DFT results

## LiGaO2 (Pna21), (010) surface, atoms: as cut
r2SCAN+rVV10 results
semilocal IP: 6.61 eV
electron affinity (semilocal DFT): 2.67 eV

## Cd4TeSe2S (I-42m), (1 1 0) face, against: CdS
r2SCAN+rVV10 results
semilocal IP: 5.88 eV
electron affinity (semilocal DFT): 4.80 eV